Simulation summary

Task: estimate the r2SCAN result for an O atom (bonded to 1 Ga and 2 Zn; 2.94 Å from the defect) at interstitial H (charge +1; as a hydroxyl; nearest metals Zn at 2.5 Å, In at 2.6 Å, Zn at 2.6 Å, Ga at 2.7 Å and Zn at 2.9 Å) in amorphous InGaZnO4 of low density (5.53 g/cm³) (remark: not checked against measurements; a learned potential made the glass; the structure isn't a minimum in HSE06; includes a lasting rearrangement of the glass; without the cell's charged background, about 0.2 eV higher per unit of positive charge; with the core hole its sign may differ).
Answer: initial-state O 1s core-level binding energy shift relative to the O average in the defect-free film -0.25 eV and initial-state chemical shift of the O 1s XPS binding energy from the same atom's defect-free value 0.32 eV